Computed values

Zr5AlSn3(10-11) slab in P6_3/mcm, hexagonal, terminated by a half-occupied layer of Al over Zr by DFT (r2SCAN) → E_vac − EF 3.8 eV
Cu4Ge in I4/m, (110) surface, ending in Cu over Cu and Cu by DFT (r2SCAN) → E_vac − EF 4.3 eV
MnFe3(0001) slab in P6_3/mmc, hexagonal, terminated by MnFe3 over MnFe3 by DFT (r2SCAN) → E_vac − EF 4.6 eV
Ba4Cu3Ge20(110) slab in Pm-3n, cubic, terminated by BaCu over Ge by DFT (r2SCAN) → E_vac − EF 3.8 eV
ZrNiGa(10-10) slab in P-62m, hexagonal, terminated by ZrNiGa over Ga by DFT (r2SCAN) → E_vac − EF 4.3 eV
HfTaFe4(110) slab in F-43m, cubic, terminated by 2 Fe over HfTaFe2 by DFT (r2SCAN) → E_vac − EF 4.1 eV
scandium trialuminide (ScAl3) in R-3m, rhombohedral, (10-11) facet, terminated by ScAl over Sc by DFT (r2SCAN) → E_vac − EF 3.6 eV
ScPdGe(11-21) slab in P-62m, hexagonal, terminated by 2 Ge over 2 Sc by DFT (r2SCAN) → E_vac − EF 4.3 eV
LaScSi(001) slab in I4/mmm, tetragonal, terminated by La over Si by DFT (r2SCAN) → E_vac − EF 2.3 eV
ScMgGa2(001) slab in P4/mmm, tetragonal, terminated by a half-occupied layer of ScMg over 2 Ga by DFT (r2SCAN) → E_vac − EF 2.8 eV
YbGa2Al2 in I4/mmm, (101) surface, ending in Al over Ga by DFT (r2SCAN) → E_vac − EF 4.4 eV
Ho5Sb3(10-11) slab in P6_3/mcm, hexagonal, terminated by a half-occupied layer of Ho over Sb by r²SCAN+rVV10 → E_vac − EF 3.2 eV
Mn2CoSn3(001) slab in Cmmm, orthorhombic, terminated by Mn2CoSn over 2 Sn by DFT (r2SCAN) → E_vac − EF 4.5 eV
vanadium sesquisulfide (V2S3) in P-1, triclinic, (010) facet, terminated by a half-occupied layer of VS2 over a half-occupied layer of VS2 and V2S2 by DFT (r2SCAN) → E_vac − EF 5.3 eV
Hf4Al11Si(001) slab in Pmmm, orthorhombic, terminated by HfAl over 2 Al by DFT (r2SCAN) → E_vac − EF 4.2 eV
hexagonal Laves phase WBe2(10-10) slab, terminated by a half-occupied layer of Be over 2 Be and 2 Be by DFT (r2SCAN) → E_vac − EF 4.8 eV
beta-MoSi2 in P6222, (10-10) surface, ending in 2 Si over Si by DFT (r2SCAN) → E_vac − EF 4.7 eV [experimental value: MoSi2 (I4/mmm): work function = 4.73 eV]
La2PtCuSn4 in Amm2, (100) surface, ending in LaPtSn2 over LaCuSn2 by DFT (r2SCAN) → E_vac − EF 4.0 eV
TaNb2Ir(001) slab in P4_2/mmc, tetragonal, terminated by a half-occupied layer of Ta over Nb2Ir by DFT (r2SCAN) → E_vac − EF 4.2 eV
Zr3Al2O in P4132, (111) surface, ending in Al over Zr3O by DFT (r2SCAN) → E_vac − EF 3.7 eV
V7Al45(001) slab in C2/m, monoclinic, terminated by Al over VAl6 by DFT (r2SCAN) → E_vac − EF 4.5 eV
B2 ScCd(100) slab, terminated by Sc over Cd by DFT (r2SCAN) → E_vac − EF 3.2 eV
Mn3SbTe3 in P63/m, (11-20) surface, ending in Mn (out of MnTe) over Te (out of MnTe), Te (out of MnTe), Te, Mn (out of MnTe) and Mn by r²SCAN+rVV10 → E_vac − EF 5.1 eV
EuRh2P2(101) slab in I4/mmm, tetragonal, terminated by a half-occupied layer of Eu over Rh by DFT (r2SCAN) → E_vac − EF 3.2 eV